Task: estimate the r2SCAN result for TiMnP (space group Pnma, orthorhombic).
Answer: stiffness matrix element C<sub>11</sub> 320 GPa, stiffness matrix element C<sub>12</sub> 126 GPa, stiffness matrix element C<sub>13</sub> 66.9 GPa, stiffness matrix element C<sub>22</sub> 284 GPa, stiffness matrix element C<sub>23</sub> 89.6 GPa and stiffness matrix element C<sub>33</sub> 318 GPa

Q: What does r2SCAN give for Y<sub>2</sub>Ni<sub>3</sub>B<sub>6</sub> (space group Cmmm, orthorhombic)?
A: The stiffness matrix element C<sub>11</sub> is 361 GPa, the stiffness matrix element C<sub>12</sub> is 115 GPa, the stiffness matrix element C<sub>13</sub> is 110 GPa, the stiffness matrix element C<sub>22</sub> is 422 GPa, the stiffness matrix element C<sub>23</sub> is 88.4 GPa and the stiffness matrix element C<sub>33</sub> is 356 GPa.

Task: estimate the r2SCAN result for ScMgRh<sub>4</sub> (space group F-43m, cubic).
Answer: stiffness matrix element C<sub>11</sub> 254 GPa, stiffness matrix element C<sub>12</sub> 142 GPa and stiffness matrix element C<sub>44</sub> 97.8 GPa

Task: estimate the r2SCAN+U result for Ba2MoO4 (space group Immm).
Answer: stiffness matrix element C<sub>44</sub> 47.9 GPa, stiffness matrix element C<sub>55</sub> 41.6 GPa and stiffness matrix element C<sub>66</sub> 65.4 GPa